Calculated properties

Compound  Space group  Case  Method  Remark  Result
tetragonal MgGa2 intermetallic  I4/mmm  -  GAM  without LO-TO splitting  ω_max(Γ) 236 1/cm
ThCr2Si2-type SrCo2Si2  I4/mmm  (100) surface, 3.9 Å film  HSE06  doubtful: it includes the strain energy of another functional's geometry  E_surf 1.8 J m-2
MgLa2VO6  R-3  (11-20) surface, 8.3 Å film  r²SCAN  doubtful: the result may have an error that comes from the set-up or the analysis  largest local magnetic moment (spin contribution) 0.810 Bohr magnetons
hexagonal CaLaPd4Ga2 intermetallic  P-6m2  -  PET-OMAD-S (machine-learned potential)  -  Hill shear modulus 25.62 GPa; E_VRH 68.96 GPa; second-order elastic constant C11 134.3 GPa; second-order elastic constant C12 74.77 GPa; second-order elastic constant C13 48.09 GPa; second-order elastic constant C33 87.84 GPa